Computed values

Within PBE, ordered WSe0.5Te1.5 (space group P-6m2) (P3m1 atomic arrangement with 0% mixed pairs) (remark: doubtful: it includes the strain energy of another functional's geometry) is found to have a formation energy of -0.1 eV/atom.
Within PET-OMat-S (machine-learned potential), Mo6PtAl (space group Pm-3) is found to have a formation energy of -0.2 eV/atom.
InGaAlP3 (space group Imm2) was studied in PBE, where its formation energy equals -0.4 eV/atom.
Within PBEsol, CsNbSe3 (space group Pm-3m) is found to have a formation energy of -0.8 eV/atom.